DFT results

RPBE run on TaN in Fm3̄m, in shear on (001) along [110], other stresses relaxed (remark: in r2SCAN the structure is unstable, or nearly so, even before it's strained) finished: τ_true(γ = 16.6%) = 8.12 GPa, τ_true(γ = 17.5%) = 8.25 GPa, τ_true(γ = 21%) = 9.87 GPa, τ_true(γ = 24.5%) = 12.6 GPa, τ_true(γ = 28%) = 15.7 GPa, τ_true(γ = 31.5%) = 18.6 GPa
RPBE run on AlN in P6₃mc, periodically ordered alloy containing 1 In_Al per 8 Al lattice sites, wurtzite structure, neutral Al7InN8 cell of symmetry P3m1, in shear on (10-10) along [-12-10], other stresses relaxed finished: τ_true(γ = 21%) = 16.2 GPa, τ_true(γ = 22.8%) = 16.4 GPa, τ_true(γ = 24.5%) = 16.2 GPa, τ_true(γ = 25.4%) = 16.0 GPa, τ_true(γ = 26.2%) = 15.5 GPa, τ_true(γ = 28%) = 13.8 GPa
RPBE run on Pt in Fm3̄m, in shear on (111) along [11-2], other stresses relaxed (remark: so low a stress is rough, and there may be a later peak; sensitive to the electronic smearing) finished: τ_true(γ = 10.5%) = 0.76 GPa
GGA-PBEsol run on W in Im3̄m, under a constant hydrostatic pressure of 4 GPa, in shear on (112) along [-1-11], other stresses relaxed, stress and strain counted from the hydrostatic state finished: τ_true(γ = 1.4%) = 2.34 GPa, τ_true(γ = 3.5%) = 5.78 GPa, τ_true(γ = 7%) = 10.9 GPa, τ_true(γ = 10.5%) = 15.1 GPa, τ_true(γ = 14%) = 17.8 GPa, τ_true(γ = 17.5%) = 18.9 GPa